First-principles data

Crystal	Case	Theory	Remark	Segregation energy from its most stable site in bulk Ir (negative if bound) (most stable site) [eV]
Ag solutes at the symmetric Σ11 (113)[1-10] tilt boundary in fcc Ir	1.17 solute atoms per nm²	RPBE	the same calculation in r2SCAN missed its lab check	-0.43